N-vacancy defect near the interface between Al2O3 and Al0.25Ga0.75N(0001), 6.1 Å into Al0.25Ga0.75N from interface 2, N-polarity (000-1) face of Al0.25Ga0.75N touching Al2O3, 1 bonds to Al and 3 to Ga by HSE (remark: one site in one model; this method missed its lab check) → isotropic Ga-69 hyperfine coupling of the atom with the most spin (charge state +2) 83.7 MHz
Si on N's site with added H near the interface of Si3N4 on the polar faces of GaN, distance from interface 1 3.9 Å, within GaN, (0001) Ga-face in contact with Si3N4 by HSE (remark: one site in one model; its depth differs with its charge; this method missed its lab check) → isotropic Ga-69 hyperfine coupling of the atom with the most spin (charge state +3) -321.1 MHz